Computed values

A germanium-on-calcium antisite in monoclinic CaGe4O9 (space group C2) was studied in r2SCAN with HSE06 band edges, where its ZPL energy for electron capture by the +2 charge state equals 3.20 eV, its relaxation energy for electron capture in charge state +2 equals 2.25 eV, its average phonon energy for electron capture in charge state +2 equals 44 meV, its classical electron capture barrier for charge state +2 equals 0.10 eV, its PL peak position for radiative electron capture by the +2 charge state equals 0.94 eV and its emission FWHM at 300 K for electron capture in charge state +2 equals 0.89 eV. Mo on V's site in brannerite-type ZnV2O6 (space group C2/m) was studied in DD-RSH-CAM (remark: further charges may be stable), where its zero-phonon energy for hole capture at a centre of charge 0 equals 3.09 eV, its classical barrier for nonradiative hole capture in charge state 0 equals 0.76 eV and its E_em (radiative h⁺ capture, initial charge 0) equals 1.90 eV. A tellurium-on-lead antisite in rock-salt lead monotelluride (space group Fm-3m) was studied in DD-RSH-CAM (remark: further charges may be stable), where its ZPL energy for electron capture by the +2 charge state equals 0.51 eV. A rhenium dopant on an aluminum site in corundum (aluminum(III) oxide) was studied in r2SCAN with HSE06 band edges, where its zero-phonon energy for hole capture at a centre of charge 0 equals 4.92 eV, its Franck-Condon shift d_FC for capture of a hole by a center of charge 0 equals 1.12 eV, its mean phonon energy ħω for hole capture at q = 0 equals 93 meV, its E_em (radiative h⁺ capture, initial charge 0) equals 3.80 eV and its 300 K emission peak width (FWHM) for capture of a VBM hole by the 0 charge state equals 0.78 eV. Interstitial Co in CoBO3 (space group R-3c) was studied in r2SCAN with HSE06 band edges (remark: further charges may be stable), where its zero-phonon energy for hole capture at a centre of charge 0 equals 1.84 eV, its Franck-Condon shift d_FC for capture of a hole by a center of charge 0 equals 0.24 eV, its mean phonon energy ħω for hole capture at q = 0 equals 75 meV, its E_em (radiative h⁺ capture, initial charge 0) equals 1.59 eV and its 300 K emission peak width (FWHM) for capture of a VBM hole by the 0 charge state equals 0.33 eV. Within r2SCAN with HSE06 band edges, a tungsten-on-yttrium antisite in orthorhombic yttrium tungstate (remark: further charges may be stable) is found to have a ZPL energy for electron capture by the +2 charge state of 3.12 eV, a relaxation energy for electron capture in charge state +2 of 0.66 eV, an average phonon energy for electron capture in charge state +2 of 102 meV, a PL peak position for radiative electron capture by the +2 charge state of 2.46 eV and an emission FWHM at 300 K for electron capture in charge state +2 of 0.62 eV. Within r2SCAN with HSE06 band edges, a germanium dopant on a boron site in diboron trioxide-II (remark: further charges may be stable) is found to have a zero-phonon energy for hole capture at a centre of charge 0 of 5.45 eV, a mean phonon energy ħω for hole capture at q = 0 of 78 meV, an E_em (radiative h⁺ capture, initial charge 0) of 3.16 eV and a 300 K emission peak width (FWHM) for capture of a VBM hole by the 0 charge state of 1.04 eV. A tungsten dopant on an yttrium site in YAG (yttrium aluminium garnet) (space group Ia-3d) was studied in r2SCAN with HSE06 band edges, where its ZPL energy for electron capture by the +2 charge state equals 3.20 eV, its relaxation energy for electron capture in charge state +2 equals 1.20 eV, its average phonon energy for electron capture in charge state +2 equals 69 meV, its lower bound on the electron–phonon coupling strength (Huang–Rhys S) for electron capture at defect charge +2 equals 17.5, its classical electron capture barrier for charge state +2 equals 0.83 eV and its PL peak position for radiative electron capture by the +2 charge state equals 1.99 eV. Within r2SCAN with HSE06 band edges, a niobium-on-gallium antisite in tetragonal Sr2GaNbO6 (space group I4/m) (remark: further charges may be stable) is found to have a zero-phonon energy for hole capture at a centre of charge +1 of 3.99 eV, a Franck-Condon shift d_FC for capture of a hole by a center of charge +1 of 0.73 eV, a mean phonon energy ħω for hole capture at q = +1 of 96 meV, a lower-bound estimate of the Huang–Rhys parameter S for hole trapping in charge state +1 of 7.7, a classical barrier for nonradiative hole capture in charge state +1 of 3.60 eV and an E_em (radiative h⁺ capture, initial charge +1) of 3.25 eV. Within r2SCAN with HSE06 band edges, W on Ta's site in LaTa3O9 (space group Pnma) (site 4a at 0 0 0) (remark: further charges may be stable) is found to have a zero-phonon energy for hole capture at a centre of charge 0 of 3.27 eV. A niobium dopant on a silicon site in rhombohedral Si5O(PO4)6 (silicon oxide phosphate) (space group R-3) (Wyck. 6c, x/a = 0, y/b = 0, z/c = 0.18) was studied in r2SCAN with HSE06 band edges, where its zero-phonon energy for hole capture at a centre of charge 0 equals 4.20 eV, its Franck-Condon shift d_FC for capture of a hole by a center of charge 0 equals 1.04 eV, its mean phonon energy ħω for hole capture at q = 0 equals 114 meV, its lower-bound estimate of the Huang–Rhys parameter S for hole trapping in charge state 0 equals 9.1, its classical barrier for nonradiative hole capture in charge state 0 equals 2.41 eV and its E_em (radiative h⁺ capture, initial charge 0) equals 3.16 eV. A chromium dopant on a cadmium site in cadmoselite (cadmium(II) selenide) was studied in DD-RSH-CAM, where its ZPL energy for electron capture by the +1 charge state equals 1.87 eV, its relaxation energy for electron capture in charge state +1 equals 0.44 eV, its average phonon energy for electron capture in charge state +1 equals 23 meV, its PL peak position for radiative electron capture by the +1 charge state equals 1.43 eV and its emission FWHM at 300 K for electron capture in charge state +1 equals 0.37 eV. Within r2SCAN with HSE06 band edges, a tungsten dopant on a tantalum site in monoclinic GeTa2O6 (space group Cc) (Wyckoff site 4a, x = 0.33, y = 0.25, z = 0.03) is found to have a zero-phonon energy for hole capture at a centre of charge 0 of 2.25 eV, a Franck-Condon shift d_FC for capture of a hole by a center of charge 0 of 0.79 eV, a mean phonon energy ħω for hole capture at q = 0 of 88 meV, a lower-bound estimate of the Huang–Rhys parameter S for hole trapping in charge state 0 of 9.0, a classical barrier for nonradiative hole capture in charge state 0 of 0.67 eV and an E_em (radiative h⁺ capture, initial charge 0) of 1.46 eV. V on Y's site in SrY2O4 (space group Fd-3m) was studied in r2SCAN with HSE06 band edges, where its ZPL energy for electron capture by the +2 charge state equals 3.05 eV, its relaxation energy for electron capture in charge state +2 equals 0.95 eV, its average phonon energy for electron capture in charge state +2 equals 70 meV, its PL peak position for radiative electron capture by the +2 charge state equals 2.10 eV and its emission FWHM at 300 K for electron capture in charge state +2 equals 0.65 eV. Within r2SCAN with HSE06 band edges, interstitial aluminum in chalcopyrite GaAlP2 is found to have a ZPL energy for electron capture by the +3 charge state of 1.41 eV, a relaxation energy for electron capture in charge state +3 of 0.08 eV, a PL peak position for radiative electron capture by the +3 charge state of 1.33 eV and an emission FWHM at 300 K for electron capture in charge state +3 of 0.15 eV. A copper-on-yttrium antisite in delafossite YCuO2 (space group R-3m) was studied in r2SCAN with HSE06 band edges, where its ZPL energy for electron capture by the -1 charge state equals 2.04 eV. Interstitial niobium in monoclinic Sr2NbN3 (space group C2/c) was studied in r2SCAN with HSE06 band edges, where its ZPL energy for electron capture by the +3 charge state equals 1.76 eV. Within r2SCAN with HSE06 band edges, a vacant rhenium site in monoclinic LiBa2ReN4 (space group P2_1/m) is found to have a zero-phonon energy for hole capture at a centre of charge +1 of 1.42 eV. Within r2SCAN+rVV10 with HSE06 band edges, interstitial Te in CdBeTe2 (space group I-42d) is found to have a zero-phonon energy for hole capture at a centre of charge -2 of 1.87 eV, a Franck-Condon shift d_FC for capture of a hole by a center of charge -2 of 0.52 eV and an E_em (radiative h⁺ capture, initial charge -2) of 1.35 eV. Within r2SCAN with HSE06 band edges, a carbon dopant on an oxygen site in hexagonal ZnO (zinc monoxide) (space group P6_3mc) (2b position, fractional coordinates 1/3, 2/3, 0.96) is found to have a zero-phonon energy for hole capture at a centre of charge 0 of 1.36 eV. Within r2SCAN with HSE06 band edges, a tungsten dopant on a tantalum site in rhombohedral NaBa3TaO6 (space group R-3c) is found to have a zero-phonon energy for hole capture at a centre of charge 0 of 3.96 eV, a Franck-Condon shift d_FC for capture of a hole by a center of charge 0 of 0.95 eV, a mean phonon energy ħω for hole capture at q = 0 of 73 meV, a lower-bound estimate of the Huang–Rhys parameter S for hole trapping in charge state 0 of 13.0, a classical barrier for nonradiative hole capture in charge state 0 of 2.40 eV and an E_em (radiative h⁺ capture, initial charge 0) of 3.01 eV. Within r2SCAN+rVV10 with HSE06 band edges, a vanadium-on-tellurium antisite in monoclinic ScVTe2O8 (space group P2_1/c) (4e (0.35, 0.74, 0.28)) is found to have a zero-phonon energy for hole capture at a centre of charge 0 of 2.06 eV, a Franck-Condon shift d_FC for capture of a hole by a center of charge 0 of 0.95 eV, a mean phonon energy ħω for hole capture at q = 0 of 70 meV, a classical barrier for nonradiative hole capture in charge state 0 of 0.32 eV, an E_em (radiative h⁺ capture, initial charge 0) of 1.11 eV and a 300 K emission peak width (FWHM) for capture of a VBM hole by the 0 charge state of 0.65 eV. Interstitial boron in tetragonal B2AsP (space group P-4m2) was studied in r2SCAN with HSE06 band edges (remark: further charges may be stable), where its ZPL energy for electron capture by the +1 charge state equals 1.10 eV and its relaxation energy for electron capture in charge state +1 equals 0.79 eV. Within r2SCAN with HSE06 band edges, a tungsten dopant on a niobium site in orthorhombic Mg3Nb2O8 (space group Cmce) is found to have a zero-phonon energy for hole capture at a centre of charge 0 of 4.53 eV, a Franck-Condon shift d_FC for capture of a hole by a center of charge 0 of 1.40 eV, a mean phonon energy ħω for hole capture at q = 0 of 73 meV, a lower-bound estimate of the Huang–Rhys parameter S for hole trapping in charge state 0 of 19.1, a classical barrier for nonradiative hole capture in charge state 0 of 1.75 eV and an E_em (radiative h⁺ capture, initial charge 0) of 3.13 eV. Within r2SCAN with HSE06 band edges, As on W's site in WO3 (space group P21/c) is found to have a ZPL energy for electron capture by the 0 charge state of 1.93 eV. An iron dopant on a strontium site in rhombohedral BaSrO2 (space group R-3m) was studied in r2SCAN with HSE06 band edges, where its ZPL energy for electron capture by the +2 charge state equals 2.57 eV, its relaxation energy for electron capture in charge state +2 equals 1.24 eV, its average phonon energy for electron capture in charge state +2 equals 70 meV, its lower bound on the electron–phonon coupling strength (Huang–Rhys S) for electron capture at defect charge +2 equals 17.7, its classical electron capture barrier for charge state +2 equals 0.36 eV and its PL peak position for radiative electron capture by the +2 charge state equals 1.33 eV. A vacant oxygen site in monoclinic ZnZrNb2O8 (space group P2) (2e (0.28, 0.8, 0.81)) was studied in r2SCAN with HSE06 band edges (remark: further charges may be stable), where its zero-phonon energy for hole capture at a centre of charge 0 equals 3.69 eV, its Franck-Condon shift d_FC for capture of a hole by a center of charge 0 equals 1.52 eV, its mean phonon energy ħω for hole capture at q = 0 equals 37 meV, its lower-bound estimate of the Huang–Rhys parameter S for hole trapping in charge state 0 equals 41.1, its classical barrier for nonradiative hole capture in charge state 0 equals 0.77 eV and its E_em (radiative h⁺ capture, initial charge 0) equals 2.17 eV. Within r2SCAN+rVV10 with HSE06 band edges, a nickel dopant on an indium site in cubic In4As3P (space group P-43m) (remark: further charges may be stable) is found to have a zero-phonon energy for hole capture at a centre of charge -1 of 0.34 eV, a Franck-Condon shift d_FC for capture of a hole by a center of charge -1 of 0.12 eV, a mean phonon energy ħω for hole capture at q = -1 of 21 meV, a lower-bound estimate of the Huang–Rhys parameter S for hole trapping in charge state -1 of 5.4, a classical barrier for nonradiative hole capture in charge state -1 of 0.11 eV and an E_em (radiative h⁺ capture, initial charge -1) of 0.22 eV. Within r2SCAN with HSE06 band edges, a cobalt dopant on a magnesium site in cubic Mg3ZnO4 (space group P-43m) (remark: further charges may be stable) is found to have a zero-phonon energy for hole capture at a centre of charge 0 of 2.25 eV, a Franck-Condon shift d_FC for capture of a hole by a center of charge 0 of 0.82 eV, a mean phonon energy ħω for hole capture at q = 0 of 66 meV, a lower-bound estimate of the Huang–Rhys parameter S for hole trapping in charge state 0 of 12.4, a classical barrier for nonradiative hole capture in charge state 0 of 0.63 eV and an E_em (radiative h⁺ capture, initial charge 0) of 1.43 eV. Within r2SCAN with HSE06 band edges, W on Ta's site in LiTa3O8 (space group C2/c) (site 4e at 0 0.67 0.25) is found to have a zero-phonon energy for hole capture at a centre of charge 0 of 3.80 eV, a Franck-Condon shift d_FC for capture of a hole by a center of charge 0 of 0.84 eV, a mean phonon energy ħω for hole capture at q = 0 of 96 meV, an E_em (radiative h⁺ capture, initial charge 0) of 2.96 eV and a 300 K emission peak width (FWHM) for capture of a VBM hole by the 0 charge state of 0.69 eV. Ge vacancy in GeSi3 (space group P-4m2) was studied in HSE06 hybrid DFT, where its zero-phonon energy for hole capture at a centre of charge -1 equals 0.71 eV, its Franck-Condon shift d_FC for capture of a hole by a center of charge -1 equals 0.20 eV, its mean phonon energy ħω for hole capture at q = -1 equals 24 meV, its E_em (radiative h⁺ capture, initial charge -1) equals 0.51 eV and its 300 K emission peak width (FWHM) for capture of a VBM hole by the -1 charge state equals 0.25 eV. Within r2SCAN with HSE06 band edges, interstitial sulfur in monoclinic Dy2OS2 (space group P2_1/c) (remark: further charges may be stable) is found to have a zero-phonon energy for hole capture at a centre of charge -2 of 2.14 eV, a Franck-Condon shift d_FC for capture of a hole by a center of charge -2 of 0.92 eV, a mean phonon energy ħω for hole capture at q = -2 of 30 meV and an E_em (radiative h⁺ capture, initial charge -2) of 1.22 eV.